Calculated properties

(110)-oriented Ta$_{5}$Mo surface [P4/mmm], 6.9-Å-thick slab | r2SCAN meta-GGA | average DOS within approximately ±0.2 eV of the Fermi level 1.186 states/eV per atom
Sr$_{3}$AuIn$_{3}$Ge$_{2}$ [P$\bar{6}$2m] | HSE06 hybrid DFT | average DOS within approximately ±0.2 eV of the Fermi level 0.197 states/eV per atom
ordered InAs$_{0.4}$Sb$_{0.6}$ [C2/m] | DFT-LDA | average DOS within approximately ±0.2 eV of the Fermi level 0.559 states/eV per atom
Ca$_{2}$MgPt$_{2}$, (100)-oriented film, approximately 9 Å thick, with Cd on the outermost Ca sites | DFT (PBEsol) (remark: doubtful) | average DOS within approximately ±0.2 eV of the Fermi level 0.368 states/eV per atom
Ti3C2O [C2/m], (010) surface, 4.5 Å film | DFT (PBEsol) | average DOS within approximately ±0.2 eV of the Fermi level 0.331 states/eV per atom
(11$\bar{2}$0)-oriented Hf$_{2}$CoCuGe$_{2}$ surface [P3m1], 8.1-Å-thick slab | SCAN+rVV10 | average DOS within approximately ±0.2 eV of the Fermi level 0.533 states/eV per atom
(110)-oriented Cs$_{2}$TcBr$_{6}$ surface [Fm$\bar{3}$m], 14.8-Å-thick slab | SCAN+rVV10 | average DOS within approximately ±0.2 eV of the Fermi level 1.585 states/eV per atom
(110)-oriented Ta$_{4}$Rh$_{5}$In surface [P4/mmm], 6.1-Å-thick slab | DFT (PBEsol) | average DOS within approximately ±0.2 eV of the Fermi level 0.821 states/eV per atom
(100)-oriented Ir$_{3}$RhAl$_{4}$ surface [I4/mmm], 8.4-Å-thick slab | HSE06 hybrid DFT | average DOS within approximately ±0.2 eV of the Fermi level 0.342 states/eV per atom
(100)-oriented InAl$_{8}$ surface [I4/mmm], 4.4-Å-thick slab | DFT-LDA | average DOS within approximately ±0.2 eV of the Fermi level 0.554 states/eV per atom
Pt$_{4}$AgZn$_{5}$ [P4/mmm] | DFT (PBEsol) | average DOS within approximately ±0.2 eV of the Fermi level 0.237 states/eV per atom | polycrystalline shear modulus in the Voigt-Reuss-Hill approximation 67.88 GPa | VRH-averaged elastic modulus E 180.3 GPa | elastic constant C$_{11}$ 300.3 GPa | elastic constant C$_{12}$ 94.25 GPa | elastic constant C$_{13}$ 145.8 GPa
L12 Fe3Ni [Pm-3m], (111) surface, 4.0 Å film | DFT-LDA | average DOS within approximately ±0.2 eV of the Fermi level 1.091 states/eV per atom | spin polarization ratio near the Fermi energy -75.69 % | largest atomic spin magnetic moment 2.791 μ_B
SrMg$_{2}$Ag$_{4}$, (100)-oriented film, slab thickness of about 11 Å, indexed in the ordered cell, Ag atoms nearest the surface replaced with Zn | vdW-DF2 | average DOS within approximately ±0.2 eV of the Fermi level 0.378 states/eV per atom
(101)-oriented Mg$_{5}$Pt$_{3}$ surface [I4/mcm], 4.7-Å-thick slab | DFT-LDA (remark: doubtful) | average DOS within approximately ±0.2 eV of the Fermi level 0.361 states/eV per atom
YIr2GaSi [P4/nmm] | DFT (PBEsol) | average DOS within approximately ±0.2 eV of the Fermi level 0.566 states/eV per atom | polycrystalline shear modulus in the Voigt-Reuss-Hill approximation 52.31 GPa | VRH-averaged elastic modulus E 143.0 GPa | elastic constant C$_{11}$ 228.8 GPa | elastic constant C$_{12}$ 165.6 GPa | elastic constant C$_{13}$ 146.0 GPa
(100)-oriented MoNi$_{8}$ surface [I4/mmm], 14.9-Å-thick slab | HISS (remark: doubtful: the cells may be in different spin or electronic states, so their differences needn't come from the stated change) | average DOS within approximately ±0.2 eV of the Fermi level 0.528 states/eV per atom
(10$\bar{1}$0)-oriented MgIn$_{2}$As$_{2}$ surface [P6$_{3}$/mmc], 10.5-Å-thick slab | DFT-LDA (remark: doubtful) | average DOS within approximately ±0.2 eV of the Fermi level 0.621 states/eV per atom
HfV2P [Cmcm] | BEEF-vdW | average DOS within approximately ±0.2 eV of the Fermi level 0.498 states/eV per atom
(311)-oriented CaF2-type PtAl$_{2}$ surface, 14.2-Å-thick slab | DFT (PBEsol) | average DOS within approximately ±0.2 eV of the Fermi level 0.434 states/eV per atom
(010)-oriented Ti$_{2}$GaSi$_{3}$ surface [Amm2], 7.1-Å-thick slab | r2SCAN meta-GGA | average DOS within approximately ±0.2 eV of the Fermi level 0.481 states/eV per atom
(110)-oriented SrHfPd$_{2}$ surface [P4/mmm], 9.6-Å-thick slab | r2SCAN meta-GGA | average DOS within approximately ±0.2 eV of the Fermi level 0.681 states/eV per atom
(001)-oriented CoSe$_{2}$ surface [Fd$\bar{3}$m], 9.6-Å-thick slab | HSE06 hybrid DFT | average DOS within approximately ±0.2 eV of the Fermi level 0.502 states/eV per atom
AuCu$_{5}$, (10$\bar{1}$0)-oriented film, film thickness ca. 12 Å, Miller–Bravais indices {11-20} in the hexagonal parent, Ag substitution at the outermost Cu positions | r2SCAN meta-GGA | average DOS within approximately ±0.2 eV of the Fermi level 0.247 states/eV per atom
(100)-oriented CaScPt$_{2}$Al surface [I$\bar{4}$m2], 6.2-Å-thick slab | r2SCAN meta-GGA | average DOS within approximately ±0.2 eV of the Fermi level 0.507 states/eV per atom